| Crystal | Symmetry | System | Theory | Remark | Highest-frequency Γ mode without LO–TO splitting [cm^-1] |
|---|---|---|---|---|---|
| cubic Rh3Hf | Pm-3m, No. 221 | - | rev-vdW-DF2 | without LO-TO splitting | 205 |
| monoclinic GaCuMg4O6 | P2/m, No. 10 | - | SevenNet-l3i5 (machine-learned potential) | without LO-TO splitting | 583 |
| rhombohedral TiSiC2 | R3m, No. 160 | - | PET-OMat-S (machine-learned potential) | without LO-TO splitting | 733 |
| LiAg2 | P2/m | +0.5% uniaxial strain along [010] | LDA | without LO-TO splitting | 382 |
| Mg2SeS | P63mc | - | PBEsol | without LO-TO splitting | 385 |
| tetragonal HgZnI4 | P-4m2, No. 115 | (001) biaxial strain, ε_∥ = +2.4%, ε_⊥ = 0 | PET-OMat-S+D3(BJ) (machine-learned potential) | without LO-TO splitting | 187 |
| trigonal HgMg3STe3 | P3m1, No. 156 | - | PET-OMat-S (machine-learned potential) | without LO-TO splitting | 348 |
| Ag6ZnAl | P4/mmm | - | PET-OMAD-S (machine-learned potential) | without LO-TO splitting | 212 |